First-principles data

* rhombohedral HgTiO₃ (#161), (0001) face: DFT-r2SCAN (remark: may be polar) E_surf 1.10 J/m2
* Rh₂NbAl (#123), (001) face: DFT-r2SCAN E_surf 2.66 J/m2
* In₂TeS₄ (#87), (101) face: r2SCAN+rVV10 E_surf 0.49 J/m2
* BiAuSe2 (C2/m), (31-1) surface: r2SCAN+rVV10 E_surf 0.31 J/m2
* NaHgBi (#62), (102) face: r2SCAN+rVV10 (remark: perhaps lowered by a distortion) E_surf 0.36 J/m2
* FeNi₂Ge₂ (#8), (110) face: DFT-r2SCAN E_surf 1.38 J/m2
* Sr2CoPd2Si (C2/m), (20-1) surface: DFT-r2SCAN E_surf 0.49 J/m2
* Sc₂Au₄ZnAl (#123), (102) face: DFT-r2SCAN E_surf 1.24 J/m2
* G-phase MnAl₁₂, (100) face: DFT-r2SCAN E_surf 1.21 J/m2
* Mn3B2 (Cmmm), (010) surface: DFT-r2SCAN E_surf 1.81 J/m2
* CaSc₃O₅ (#63), (132) face: DFT-r2SCAN E_surf 1.23 J/m2
* NbMoMnB2 (P4/mbm), (310) surface: DFT-r2SCAN E_surf 3.04 J/m2